DFT results

amorphous In-Zn mixed oxide with a molar In-to-Zn ratio of 1:1, O atom (bonded to 3 In and 1 Zn; 2.71 Å from the defect) at an O vacancy with one H 4.2 Å away (charge +1; as H on metal; the missing O was bonded to 3 In and 1 Zn; the metals nearest to the vacant site are In at 2.0 Å, In at 2.3 Å, In at 2.5 Å, Zn at 2.6 Å and Zn at 2.6 Å) by r2SCAN meta-GGA (remark: not checked against measurements; a learned potential made the glass; without the cell's charged background, about 0.2 eV higher per unit of positive charge; with the core hole its sign may differ) → initial-state chemical shift of the O 1s binding energy from its mean in the defect-free film 0.35 eV, ΔEB(O 1s, initial state) with respect to the same site in the defect-free cell -0.24 eV
extra O atom at an interstitial site near the amorphous ZrO2/amorphous Al2O3 interface, 5.5 Å from interface 1 in a-Al2O3, coordinated by 2 Al and 1 O in the 0 charge state and by 4 Al in the -2 charge state by HSE06 hybrid DFT (remark: one site in one model; a metastable level; includes a wider rearrangement of the stack; not converged with the cell's size; this method missed its lab check; includes rebonding) → ΔQ = (Σ mi ΔR_i²)^½ between charge states 0 and -1 11.3 amu^½ Å